DFT results

Hf6RuBi2 (space group No. 189) was studied in r2SCAN meta-GGA, where its electrons per atom (filled shells, Bi 6p) equals 3.6 and its band centre from the Fermi level (filled shells, Bi 6p) equals -3.85 eV.

CuSnOS (space group No. 129) was studied in r²SCAN+rVV10, where its electrons per atom (filled shells, Cu 3d) equals 9.6, its band centre from the Fermi level (filled shells, Cu 3d) equals -2.40 eV, its electrons per atom (filled shells, Sn 5s) equals 1.5, its band centre from the Fermi level (filled shells, Sn 5s) equals -4.79 eV, its electrons per atom (filled shells, Sn 5p) equals 1.3 and its band centre from the Fermi level (filled shells, Sn 5p) equals -3.24 eV.

Within r²SCAN+U, KHgUBr6 (space group No. 163) is found to have an electrons per atom (filled shells, K 3p) of 6.0, a band centre from the valence band top (filled shells, K 3p) of -13.36 eV, an electrons per atom (filled shells, Hg 5d) of 10, a band centre from the valence band top (filled shells, Hg 5d) of -4.32 eV, an electrons per atom (filled shells, U 6d) of 2.5 and an electrons per atom (filled shells, U 5f) of 2.7.

podlesnoite (BaCa2(CO3)2F2) was studied in r2SCAN meta-GGA, where its electrons per atom (filled shells, F 2p) equals 5.8 and its band centre from the valence band top (filled shells, F 2p) equals -2.70 eV.

Al6Ge5 (space group No. 167) was studied in r2SCAN meta-GGA, where its electrons per atom (filled shells, Al 3p) equals 1.8, its band centre from the valence band top (filled shells, Al 3p) equals -4.48 eV, its electrons per atom (filled shells, Ge 4s) equals 1.3, its band centre from the valence band top (filled shells, Ge 4s) equals -8.60 eV, its electrons per atom (filled shells, Ge 4p) equals 3.0 and its band centre from the valence band top (filled shells, Ge 4p) equals -2.95 eV.

Lu5Si3 (space group No. 193) was studied in r2SCAN meta-GGA, where its electrons per atom (filled shells, Lu 5d) equals 2.1, its band centre from the Fermi level (filled shells, Lu 5d) equals -2.31 eV, its electrons per atom (filled shells, Lu 4f) equals 14, its band centre from the Fermi level (filled shells, Lu 4f) equals -4.89 eV, its electrons per atom (filled shells, Si 3p) equals 3.1 and its band centre from the Fermi level (filled shells, Si 3p) equals -2.41 eV.

Within r2SCAN meta-GGA, LaInGe2 (space group P4/mmm) is found to have an electrons per atom (filled shells, La 5d) of 2.4, a band centre from the Fermi level (filled shells, La 5d) of -2.91 eV, an electrons per atom (filled shells, La 4f) of 0.2, a band centre from the Fermi level (filled shells, La 4f) of -1.34 eV, an electrons per atom (filled shells, In 5s) of 1.2 and a band centre from the Fermi level (filled shells, In 5s) of -5.20 eV.

ZrCo2Ga5 (space group No. 139) was studied in r2SCAN meta-GGA, where its electrons per atom (filled shells, Ga 4p) equals 2.1 and its band centre from the Fermi level (filled shells, Ga 4p) equals -4.09 eV.

Within r2SCAN meta-GGA, DyNiGe (space group No. 62) is found to have an electrons per atom (filled shells, Dy 5d) of 2.2, a band centre from the Fermi level (filled shells, Dy 5d) of -2.65 eV, an electrons per atom (filled shells, Ni 3d) of 8.8, a band centre from the Fermi level (filled shells, Ni 3d) of -1.83 eV, an electrons per atom (filled shells, Ge 4s) of 1.4 and a band centre from the Fermi level (filled shells, Ge 4s) of -8.93 eV.

Within r²SCAN+rVV10, C14H7N4O12Rb (space group P-1) is found to have an electrons per atom (filled shells, Rb 4p) of 6.0, a band centre from the valence band top (filled shells, Rb 4p) of -8.31 eV, an electrons per atom (filled shells, C 2p) of 2.5, a band centre from the valence band top (filled shells, C 2p) of -4.81 eV, an electrons per atom (filled shells, O 2p) of 4.5 and a band centre from the valence band top (filled shells, O 2p) of -3.21 eV.

Within r²SCAN+U, MnCrGeF6 (space group Cc) is found to have an electrons per atom (filled shells, Ge 4p) of 0.9, a band centre from the valence band top (filled shells, Ge 4p) of -4.93 eV, an electrons per atom (filled shells, F 2p) of 5.7 and a band centre from the valence band top (filled shells, F 2p) of -5.37 eV.

Pb3UO6 (space group No. 62) was studied in r2SCAN meta-GGA, where its electrons per atom (filled shells, U 5f) equals 2.5, its band centre from the valence band top (filled shells, U 5f) equals -2.13 eV, its electrons per atom (filled shells, O 2p) equals 4.7 and its band centre from the valence band top (filled shells, O 2p) equals -2.48 eV.

Sr2MnNbO6 (space group No. 12) was studied in r²SCAN+U, where its electrons per atom (filled shells, Mn 3d) equals 4.9, its band centre from the valence band top (filled shells, Mn 3d) equals -4.16 eV, its electrons per atom (filled shells, Nb 4d) equals 2.6, its band centre from the valence band top (filled shells, Nb 4d) equals -5.00 eV, its electrons per atom (filled shells, O 2p) equals 5.1 and its band centre from the valence band top (filled shells, O 2p) equals -3.49 eV.

Within r²SCAN+U, FeGeF4 (space group No. 31) is found to have an electrons per atom (filled shells, Fe 3d) of 6.1, a band centre from the valence band top (filled shells, Fe 3d) of -3.22 eV, an electrons per atom (filled shells, Ge 4s) of 1.7, a band centre from the valence band top (filled shells, Ge 4s) of -4.58 eV, an electrons per atom (filled shells, Ge 4p) of 0.9 and a band centre from the valence band top (filled shells, Ge 4p) of -4.63 eV.

ScCu5Zn2 (space group No. 123) was studied in r2SCAN meta-GGA, where its electrons per atom (filled shells, Sc 3d) equals 2.2, its band centre from the Fermi level (filled shells, Sc 3d) equals -2.28 eV, its electrons per atom (filled shells, Cu 3d) equals 9.8, its band centre from the Fermi level (filled shells, Cu 3d) equals -3.21 eV, its electrons per atom (filled shells, Zn 3d) equals 10 and its band centre from the Fermi level (filled shells, Zn 3d) equals -7.43 eV.

Within r2SCAN meta-GGA, La2Ir2Sn (space group No. 71) is found to have an electrons per atom (filled shells, La 5d) of 2.1, a band centre from the Fermi level (filled shells, La 5d) of -2.58 eV, an electrons per atom (filled shells, La 4f) of 0.2, a band centre from the Fermi level (filled shells, La 4f) of -1.84 eV, an electrons per atom (filled shells, Ir 5d) of 8.0 and a band centre from the Fermi level (filled shells, Ir 5d) of -2.51 eV.

Within r2SCAN meta-GGA, RuIr5Ga4 (space group No. 123) is found to have an electrons per atom (filled shells, Ga 4p) of 2.2 and a band centre from the Fermi level (filled shells, Ga 4p) of -5.17 eV.

Within r²SCAN+rVV10, Cs4KAt5 (space group No. 139) is found to have an electrons per atom (filled shells, Cs 5p) of 6.0, a band centre from the valence band top (filled shells, Cs 5p) of -7.23 eV, an electrons per atom (filled shells, K 3p) of 6.0, a band centre from the valence band top (filled shells, K 3p) of -12.87 eV, an electrons per atom (filled shells, At 6p) of 5.7 and a band centre from the valence band top (filled shells, At 6p) of -0.44 eV.

Sc4Rh2PtIn (space group R-3m) was studied in r2SCAN meta-GGA, where its electrons per atom (filled shells, In 5s) equals 1.3, its band centre from the Fermi level (filled shells, In 5s) equals -6.32 eV, its electrons per atom (filled shells, In 5p) equals 2.7 and its band centre from the Fermi level (filled shells, In 5p) equals -2.60 eV.

Within r2SCAN meta-GGA, Rh2CrAl (space group Fm-3m) is found to have an electrons per atom (filled shells, Rh 4d) of 8.4, a band centre from the Fermi level (filled shells, Rh 4d) of -3.15 eV, an electrons per atom (filled shells, Cr 3d) of 4.8, a band centre from the Fermi level (filled shells, Cr 3d) of -2.19 eV, an electrons per atom (filled shells, Al 3p) of 2.2 and a band centre from the Fermi level (filled shells, Al 3p) of -3.94 eV.

Within r²SCAN+rVV10, CeCd3As3 (space group No. 63) is found to have an electrons per atom (filled shells, Ce 5d) of 2.0, an electrons per atom (filled shells, Ce 4f) of 1.3, a band centre from the valence band top (filled shells, Ce 4f) of -0.19 eV, an electrons per atom (filled shells, Cd 4d) of 10, a band centre from the valence band top (filled shells, Cd 4d) of -8.98 eV and an electrons per atom (filled shells, As 4s) of 1.7.

Fe2TeSe (space group P4mm) was studied in r²SCAN+rVV10, where its electrons per atom (filled shells, Fe 3d) equals 6.6, its band centre from the valence band top (filled shells, Fe 3d) equals -3.42 eV, its electrons per atom (filled shells, Te 5s) equals 1.9, its band centre from the valence band top (filled shells, Te 5s) equals -11.59 eV, its electrons per atom (filled shells, Te 5p) equals 4.5 and its band centre from the valence band top (filled shells, Te 5p) equals -3.12 eV.

Within r2SCAN meta-GGA, Ru2Ge3 (space group P-4c2) is found to have an electrons per atom (filled shells, Ru 4d) of 7.5, a band centre from the valence band top (filled shells, Ru 4d) of -2.86 eV, an electrons per atom (filled shells, Ge 4s) of 1.4, a band centre from the valence band top (filled shells, Ge 4s) of -8.97 eV, an electrons per atom (filled shells, Ge 4p) of 2.5 and a band centre from the valence band top (filled shells, Ge 4p) of -4.05 eV.

Within r2SCAN meta-GGA, Mg3AgZn8 (space group No. 160) is found to have an electrons per atom (filled shells, Ag 4d) of 9.9, a band centre from the Fermi level (filled shells, Ag 4d) of -5.26 eV, an electrons per atom (filled shells, Zn 3d) of 10 and a band centre from the Fermi level (filled shells, Zn 3d) of -8.07 eV.

Fe3PdAs4 (space group No. 6) was studied in r2SCAN meta-GGA, where its electrons per atom (filled shells, Fe 3d) equals 6.8, its band centre from the Fermi level (filled shells, Fe 3d) equals -2.66 eV, its electrons per atom (filled shells, Pd 4d) equals 9.1, its band centre from the Fermi level (filled shells, Pd 4d) equals -4.06 eV, its electrons per atom (filled shells, As 4s) equals 1.7 and its band centre from the Fermi level (filled shells, As 4s) equals -11.89 eV.

RaPtCm2O5 (space group No. 127) was studied in r2SCAN meta-GGA, where its electrons per atom (filled shells, O 2p) equals 4.9 and its band centre from the valence band top (filled shells, O 2p) equals -3.03 eV.

Within r2SCAN meta-GGA, BaCa2Zn4 (space group Immm) is found to have an electrons per atom (filled shells, Ba 5p) of 6.0, a band centre from the Fermi level (filled shells, Ba 5p) of -13.83 eV, an electrons per atom (filled shells, Zn 3d) of 10 and a band centre from the Fermi level (filled shells, Zn 3d) of -7.39 eV.

C16H8F4I2N4 (space group No. 2) was studied in r²SCAN+rVV10, where its electrons per atom (filled shells, I 5p) equals 4.8, its band centre from the valence band top (filled shells, I 5p) equals -1.68 eV, its electrons per atom (filled shells, F 2p) equals 5.2 and its band centre from the valence band top (filled shells, F 2p) equals -6.42 eV.

Gd2Tl (space group No. 194) was studied in r2SCAN meta-GGA, where its electrons per atom (filled shells, Gd 5d) equals 2.1, its band centre from the Fermi level (filled shells, Gd 5d) equals -1.35 eV, its electrons per atom (filled shells, Gd 4f) equals 7.0, its band centre from the Fermi level (filled shells, Gd 4f) equals -5.60 eV, its electrons per atom (filled shells, Tl 6s) equals 1.3 and its band centre from the Fermi level (filled shells, Tl 6s) equals -6.70 eV.

HfTi2AlN (space group No. 123) was studied in r2SCAN meta-GGA, where its electrons per atom (filled shells, Hf 5d) equals 3.1, its band centre from the Fermi level (filled shells, Hf 5d) equals -2.53 eV, its electrons per atom (filled shells, Ti 3d) equals 2.8, its band centre from the Fermi level (filled shells, Ti 3d) equals -2.05 eV, its electrons per atom (filled shells, Al 3p) equals 2.5 and its band centre from the Fermi level (filled shells, Al 3p) equals -2.64 eV.

BiInBr4 (space group No. 15) was studied in r²SCAN+rVV10, where its electrons per atom (filled shells, Br 4p) equals 5.3 and its band centre from the valence band top (filled shells, Br 4p) equals -2.42 eV.

Within r2SCAN meta-GGA, MgAg3Au (space group No. 63) is found to have an electrons per atom (filled shells, Ag 4d) of 9.9, a band centre from the Fermi level (filled shells, Ag 4d) of -4.97 eV, an electrons per atom (filled shells, Au 5d) of 9.8 and a band centre from the Fermi level (filled shells, Au 5d) of -4.76 eV.